Computed values

[r2SCAN+U] CrGaGeO6 [P4_2nm, #102]: density of states at the Fermi energy = 0.051 per eV per atom
[r²SCAN] NiNbP2 [Pnma, #62]: density of states at the Fermi energy = 0.31 per eV per atom
[r²SCAN] Cu5Pt6Rh [Immm, #71]: density of states at the Fermi energy = 0.89 per eV per atom
[r²SCAN] ScCuIn5 [P4/mmm]: density of states at the Fermi energy = 0.38 per eV per atom
[r²SCAN] Hf2CAs [P6_3/mmc, #194]: density of states at the Fermi energy = 0.46 per eV per atom
[r²SCAN] TiZr [Pmma, #51]: density of states at the Fermi energy = 0.90 per eV per atom
[r²SCAN] MnTi2 [I4/mmm, #139]: density of states at the Fermi energy = 0.68 per eV per atom
[r²SCAN] In5Ag6Mg [C2/m, #12]: density of states at the Fermi energy = 0.35 per eV per atom
[r²SCAN] Ag7Zn2Ga2 [Imm2]: density of states at the Fermi energy = 0.25 per eV per atom
[r²SCAN] Al4Fe3 [C2/m, #12]: density of states at the Fermi energy = 0.28 per eV per atom
[r2SCAN+U] perovskite strontium ferrate(IV): density of states at the Fermi energy = 0.11 per eV per atom
[r²SCAN] NiCoTh2Si4 [Amm2, #38]: density of states at the Fermi energy = 0.29 per eV per atom
[r²SCAN] AuCa2GeSi2 [Fmmm, #69]: density of states at the Fermi energy = 0.12 per eV per atom
[r²SCAN] Ga3NiLa2 [Fmmm, #69]: density of states at the Fermi energy = 0.97 per eV per atom
[r²SCAN] IrZr2Si [Amm2, #38]: density of states at the Fermi energy = 0.69 per eV per atom
[r²SCAN] GaInSr2 [P2_1/m, #11]: density of states at the Fermi energy = 0.14 per eV per atom